DFT results

Formula; System; Theory; Remark; Quadrupole coupling C_Q of ⁶⁷Zn [MHz]
amorphous gallium zinc oxide with an atomic Ga:Zn ratio of 1:5; Zn atom (bonded to 4 O at 1.94 to 2.05 Å) (the higher in coupling of 2 such), defect-free, melt-quenched sample 6; LAK on r2SCAN geometries; "such values missed their lab check; a learned potential made the glass; the sign means little, as η is near 1"; 21.9
amorphous In-Zn oxide (In:Zn = 1:5); Zn atom (bonded to 4 O at 1.93 to 2.06 Å) (the lower in coupling of 2 such), defect-free, quenched sample 4; LAK on r2SCAN geometries; "such values missed their lab check; a learned potential made the glass"; 17.1
amorphous gallium zinc oxide with an atomic Ga:Zn ratio of 1:2; "Zn atom (bonded to 4 O; to 3 O without the defect; 1.81 Å from the defect) at an O vacancy (charge 0; the missing O was bonded to 4 Zn; nearest metals Zn at 1.7 Å, Zn at 1.8 Å, Zn at 2.0 Å, Zn at 3.1 Å and Zn at 3.3 Å)"; HSE06 on r2SCAN geometries; "such values missed their lab check; a learned potential made the glass"; 27.2
amorphous Ga-Zn oxide (Ga:Zn = 2:1); "Zn atom (bonded to 4 O; 2.44 Å from the defect) at interstitial H (charge -1; as a hydroxyl; nearest metals Ga at 2.4 Å, Zn at 2.4 Å, Zn at 2.5 Å, Ga at 3.0 Å and Ga at 3.4 Å)"; HSE06 on r2SCAN geometries; "such values missed their lab check; a learned potential made the glass; metals trap two of the electrons; includes a lasting rearrangement of the glass"; -19.3
amorphous indium zinc oxide with an atomic In:Zn ratio of 1:2; Zn atom (bonded to 4 O at 1.95 to 1.99 Å), defect-free, melt-quenched sample 4; LAK on r2SCAN geometries; "such values missed their lab check; a learned potential made the glass"; 8.0